Computed values

Crystal  Space group  Theory  Remark  Energy relative to the I4/mmm ordering [meV per atom]
CdSn2S3 (cadmium tin sulfide)  Cmmm  LDA  doubtful: it includes the strain energy of another functional's geometry  0.754
intermetallic Ta2NbW5  Fmm2  PET-OMAD-S (machine-learned potential)  -  3.069